Computed values

orthorhombic Sc6Au5Cd [Cmmm], (132) slab
functional: r2SCAN meta-GGA
surface energy per unit area: 1.21 J/m^2

tetragonal Au2GaAlS4 [I-4], (100) slab
functional: r2SCAN meta-GGA
remark: perhaps lowered by a distortion
surface energy per unit area: 0.42 J/m^2

tetragonal CaLa2Bi2 [P4/mbm], (100) slab
functional: r2SCAN meta-GGA
surface energy per unit area: 0.66 J/m^2

Fe3B2 [P4/mbm], (201) surface
functional: r2SCAN meta-GGA
surface energy per unit area: 2.51 J/m^2

triclinic Na6Be8O11 [P-1], (-111) slab
functional: r2SCAN meta-GGA
surface energy per unit area: 0.72 J/m^2

hexagonal YCo3GeB [P6/mmm], (10-10) slab
functional: r2SCAN meta-GGA
surface energy per unit area: 2.25 J/m^2

tetragonal AuInI4 [I-4], (121) slab
functional: r2SCAN+rVV10
remark: perhaps lowered by a distortion
surface energy per unit area: 0.18 J/m^2

Ta2CrB2 [P4/mbm], (110) surface, no spin
functional: DFT (PBEsol)
surface energy per unit area: 4.01 J/m^2